Calculated properties

Q: What does HSE06 give for the (Se_Si–Fᵢ) defect complex in silicon (charge 0, spin 1/2, about Cs symmetry, nucleus: Se with 3 Si at 2.41 to 2.42 Å and 1 F at 2.50 Å, part of the defect, 2.42 Å from the atom with the most spin) (remark: probably depends on the cell's size; sensitive to the k-mesh; the isotropic part lacks core polarization; in a test radical the isotropic part was over 25% off the all-electron value)?
A: The ⁷⁷Se isotropic hyperfine constant a_iso is 546 MHz and the ⁷⁷Se anisotropic HFCC A_dip (A∥ = A_iso + 2A_dip) is 22.3 MHz.